* TaCp adsorbed on Al-terminated Al3Ta(110): rev-vdW-DF2 shortest bond from adsorbate Ta to surface Al 2.63 Å, longest Ta-C bond length within the adsorbate 2.43 Å, longest C-C bond length within the adsorbate 1.44 Å